{"compound": "alpha-quartz GeO₂", "system": "F on the O site, charge-state-specific ground-state geometry", "method": "r²SCAN", "remark": "not checked against measurements", "relaxation volume for q = +1, EF at the VBM [Å³]": -1.3, "relaxation volume (charge state +1, electron reservoir at the CBM) [Å³]": 5.3, "rate of change of the formation energy with equibiaxial tensile strain in (001), charge +1, Fermi level at the top of the valence band [meV/%]": 18, "dE_f/dε for uniaxial stress ∥ [100] (ε > 0 in tension, q = +1, EF = E_VBM, min. over orientations) [meV/%]": -4, "maximum strain derivative of the defect formation energy over orientations, uniaxial tension along [100], charge state +1, Fermi level at the VBM [meV/%]": 14}
{"compound": "gaseous MoF(OH)⁻", "system": "sextet, anion of: fluoro(hydroxo)molybdenum", "method": "B2GP-PLYP-D3(BJ)//ωB97X-D3(BJ)", "remark": "the doublet is spin-contaminated, so the true gap may differ much; a ground state's spin is unsure", "electronic energy of the doublet state relative to the sextet state [eV]": 0.49}
{"compound": "F substituting for O at the 180° domain wall on (100) in ferroelectric orthorhombic (Pca2_1) Hf₀.₅Zr₀.₅O₂", "system": "with the tetragonal pattern reversed and the polar layers in register, cations ordered in planes that alternate along c, charge +1, defect at (0.25, 0.75, 0.25) of the non-polar parent's cell, 3-fold O site, one defect per 51 Å² of wall", "method": "r²SCAN+rVV10", "shortest F bond length at the most stable site at the domain wall [Å]": 2.11, "F Bader charge at the energetically favored wall site [e]": -0.81, "shortest bond distance around F in the more stable domain [Å]": 2.13, "QB(F), lower-energy domain [e]": -0.82}
{"compound": "hydroxylated m-HfO₂(-111) with 2.3 terminal and 2.3 bridging OH groups per nm²", "system": "band of the torsion of CH3 bonded to N (mixed with the skeletal bend at Si bonded to two C, N and O; the higher in wavenumber of 2 such; one mode per cell) at the reacting site after the step O-H* + SiMe2(NMe2)2 → O-SiMe2(NMe2)* + HNMe2, simulation cell of 1.3 nm²", "method": "r²SCAN+rVV10", "remark": "not checked against measurements; the product may have lower forms", "IR band intensity per simulation cell (electric field along the surface normal) [km/mol]": 0.1}
{"compound": "tetragonal ZrO₂:Ce (P42/nmc, Ce at 6.25% of cations)", "system": "Zr₃₀Ce₂O₆₄ SQS supercell, one configuration, matched to the polar phase's (111) plane at +2% biaxial strain, own lowest-energy orientation", "method": "r²SCAN+rVV10", "remark": "the tetragonal cell is distorted, and is tetragonal only on average", "CN_eff(Ce)": 7.4, "average first-shell bond length of Ce [Å]": 2.303, "CN_eff(Zr)": 6.3, "average first-shell bond length of Zr [Å]": 2.143, "CN_eff(O)": 3.2, "average first-shell bond length of O [Å]": 2.152}
{"compound": "Ga dangling bond (backed by three N) with added F near the interface of Al2O3 on Al0.25Ga0.75N(0001)", "system": "interface 1 (Al₂O₃ on Ga-polar Al₀.₂₅Ga₀.₇₅N(0001)), 0.8 Å into the Al₀.₂₅Ga₀.₇₅N", "method": "r²SCAN", "remark": "one site in one model; the site was built around H, so may be tight; a lower structure may be missing; the passivant also bonds to other atoms; not checked against measurements", "passivation reaction energy Er (products minus reactants) using F₂ molecules as the reference, with the Fermi level halfway between the Al₀.₂₅Ga₀.₇₅N band edges [eV]": -3.94, "passivation reaction energy (negative if exothermic) from HF, releasing 1/2 H2 (Fermi level at mid-gap of Al0.25Ga0.75N) [eV]": -1.12}
{"compound": "amorphous SiO2 with 4.1 OH per nm²", "system": "iodoethane adsorbed, 1.45 nm² cell", "method": "optB88-vdW//r²SCAN+rVV10", "remark": "not checked against measurements; one patch of a glass that a learned potential made; the slab has a lower form", "molecular E_ads, negative for exothermic adsorption [eV]": -0.93}
{"compound": "Ce-alloyed polar Pca2₁ Hf₀.₅Zr₀.₅O₂ with Ce on 6.25% of cation sites", "system": "(111) layer strained biaxially by +3%, random alloy modelled by a single Hf₁₅Zr₁₅Ce₂O₆₄ SQS, no domain walls, long axis as 1 and polarization direction as 3, fluorite taken as the nonpolar reference", "method": "PBEsol", "remark": "not checked against measurements", "elastic stiffness coefficient c44 (Voigt notation) [GPa]": 70, "elastic stiffness coefficient c55 (Voigt notation) [GPa]": 38, "elastic stiffness coefficient c66 (Voigt notation) [GPa]": 84}
{"compound": "tetragonal (P42/nmc) ZrO2 with Se on 6.25% of the anion sites", "system": "stress-free, Zr32O60Se4 cell", "method": "r²SCAN+rVV10", "remark": "the tetragonal cell is distorted, and is tetragonal only on average", "average QTAIM atomic charge of Zr [e]": 2.64, "average QTAIM atomic charge of O [e]": -1.34, "average QTAIM atomic charge of Se [e]": -1.03}
{"compound": "gaseous SnCl3(OPh)⁻", "system": "doublet, anion of: trichloro(phenoxo)tin", "method": "ωB97X-D3(BJ)", "net Hirshfeld charge on the Sn atom [e]": 0.43, "lowest Cl Hirshfeld atomic charge [e]": -0.35, "maximum Cl partial atomic charge (Hirshfeld) [e]": -0.30, "Hirshfeld charge on the phenoxo ligand [e]": -0.45, "Hirshfeld atomic spin population of tin": 0.44, "least positive Hirshfeld spin population of any chlorine atom": 0.09}
{"compound": "amorphous Si₃N₄ functionalized with fluorine at 4.3 atoms/nm² and NH at 4.3 groups/nm²", "system": "reaction RuO4 → RuO4* (in which the surface's N-Si bond parts), supercell area of 1.16 nm²", "method": "rev-vdW-DF2//r²SCAN+rVV10", "remark": "r2SCAN+rVV10 missed its lab check on barriers; its edge-sharing tetrahedra may be unusually reactive; one patch of a glass that a learned potential made; the slab has a lower form", "reaction barrier from the adsorbed state [eV]": 1.05, "ETS relative to the separated reactants [eV]": 0.58}
{"compound": "W", "space_group": "Im-3m, no. 229", "system": "vacancy-mediated Mo diffusion, substituting for W, as a complex with a vacant W site", "method": "optB86b-vdW on r²SCAN geometries", "remark": "the same calculation in r2SCAN missed its lab check on differences between solutes", "activation energy of diffusion with equilibrium vacancies [eV]": 4.96, "diffusion activation energy at constant vacancy concentration [eV]": 1.69}
{"compound": "YAl₃", "space_group": "P6₃/mmc, no. 194", "system": "stoichiometric composition", "method": "RPBE + transition-state theory with r²SCAN vibrations", "remark": "the same calculation in r2SCAN missed its lab check on diffusion in compounds; a lower path may exist", "Ea of Y net-transport diffusivity (not tracer) at 300 °C, ∥ c [eV]": 4.42, "log₁₀(Dc / cm² s⁻¹) for net Y transport at 100 °C (non-tracer)": -57.5, "log₁₀(Dc / cm² s⁻¹) for net Y transport at 300 °C (non-tracer)": -36.6, "log₁₀(Dc / cm² s⁻¹) for net Y transport at 400 °C (non-tracer)": -30.8}
{"compound": "4H-SiC", "space_group": "P6₃mc, no. 186", "system": "O–Cl complex (Oᵢ–Cl_C), 4H polytype, charge +1, on the C site with 4 Si at 1.89 Å, atom: O with 2 Si at 1.64 Å, part of the defect", "method": "r²SCAN", "ground-state q_Bader(O) [e]": -1.64}
{"compound": "NH₃* → NH₂* + H* on Ru(10-15) precovered with 5.9 C₂H₅/nm²", "system": "A = 1.35 nm²", "method": "harmonic transition-state theory on r²SCAN+rVV10//rev-vdW-DF2", "remark": "the same calculation in rev-vdW-DF2 missed its lab check on clean surfaces' barriers; the layer has a lower arrangement that the search missed; the layer rearranges into a higher form than its reference, and a lower one may exist; the search may have missed a lower arrangement of the layer", "log10(kf/s⁻¹) at 200 °C": 5.2, "log10(kf/s⁻¹) at 300 °C": 6.5, "log10(kf/s⁻¹) at 400 °C": 7.5}
{"compound": "dissociation of isolated SiS⁻ to the Si⁻ + S limit", "method": "ωB97M-V//ωB97X-D3(BJ)", "remark": "not checked against measurements", "reaction energy for dissociation at 0 K [eV]": 5.52}
{"compound": "PO adsorbate on the Al/Co-terminated CoAl(110) facet", "method": "rev-vdW-DF2", "q_ads (Bader) [e]": -0.54, "work-function difference between the surface with and without the adsorbate, one adsorbate per 0.91 nm² [eV]": 0.74, "top harmonic vibrational frequency of the adsorbed species [1/cm]": 1195}
{"compound": "gaseous WH3Cp", "method": "r²SCAN-D4//ωB97X-D3(BJ)", "remark": "a ground state's spin is unsure; strong spin-orbit coupling is left out", "spin-state splitting (singlet minus triplet) [kJ mol⁻¹]": 3.3}
{"compound": "zinc-blende SiGe", "space_group": "F-43m", "system": "Re on Si's site, an ordered alloy, net spin 1 μB at charge 0 and 0 μB at charge -1", "method": "DD-r²SCAN", "remark": "such values missed their lab check", "luminescence band width at 0 K for capture of an electron by the defect with charge 0 [eV]": 0.08, "photoluminescence linewidth at 0 K for recombination of a valence-band hole with the defect in charge state -1 [eV]": 0.08}
{"compound": "ZrO₂", "space_group": "Pca2₁, no. 29", "system": "Ag on the Zr site", "method": "DD-RSH-CAM", "ZPL energy for electron capture by the -2 charge state [eV]": 3.36, "relaxation energy for electron capture in charge state -2 [eV]": 1.18, "mean phonon energy ħω for electron capture at q = -2 [meV]": 66, "lower bound on the HR factor for electron capture at charge -2": 17.8, "classical electron capture barrier for charge state -2 [eV]": 1.00, "peak photon energy emitted if electron capture by the -2 charge state is radiative [eV]": 2.18}
{"compound": "hexagonal Laves phase Os₂Y", "system": "r2SCAN lattice parameters and atomic positions", "method": "r²SCAN + Boltzmann transport with a constant mean free path", "remark": "not checked against measurements", "transverse ordinary magnetoresistance Δρ/ρ0 (three-axis mean, B × mean free path = 100 T·nm) [%]": 1.6, "transverse ordinary magnetoresistance Δρ/ρ0 (three-axis mean, B × mean free path = 1000 T·nm) [%]": 48, "longitudinal orbital magnetoresistance Δρ/ρ at Bℓ = 100 T nm, averaged over three axes [%]": 0.58, "longitudinal orbital magnetoresistance Δρ/ρ at Bℓ = 1000 T nm, averaged over three axes [%]": 13}
{"compound": "single Na atom on free-standing monolayer 1H-TaS₂ with a single Ta vacancy", "method": "rev-vdW-DF2", "remark": "the same calculation in r2SCAN+rVV10 missed its lab check", "E_ads at the most favorable site, referenced to the isolated atom, positive for binding [eV]": 3.09, "energy of the transition state for crossing the sheet, with the free atom as zero [eV]": -2.31, "E_f at the lowest-energy site (μ_Na = bulk Na) [eV]": -2.07, "ΔETS for passing through the sheet (ref. bulk Na) [eV]": -1.30, "energy at the global minimum site vs. adatom on the pristine sheet [eV]": -0.07, "energy relative to an adatom on the pristine sheet at the transition state for passing through [eV]": 0.70}
{"compound": "free-standing defect-free H-phase WSe₂ monolayer with one Au adatom, at 4% biaxial tensile strain", "method": "HSE06+rVV10 on r²SCAN+rVV10 geometries", "remark": "not checked against measurements", "penetration barrier through the sheet from the landing site [eV]": 2.00}
{"compound": "p(2×2)-O/Ir(111) (0.25 ML, fcc hollow)", "system": "surface Ir atom (bonded to 9 Ir, and to Al of the adsorbate; 1.2 Å below the adsorbate-free surface's top heavy atom) beside reacted AlMeCl2 (split into AlCl2 (on Ir and O) and CH3 (on O)), adsorbate coverage of 0.98 per nm²", "method": "PBEsol ΔSCF on r²SCAN+rVV10 geometries", "remark": "its lab check passed, but had no case like this; other products may be lower", "Ir 4f7/2 BE (vs. EF, one-point calibration to experiment) [eV]": 60.44, "Ir 4f7/2 chemical shift referenced to the substrate's own Ir 4f7/2 line [eV]": -0.37}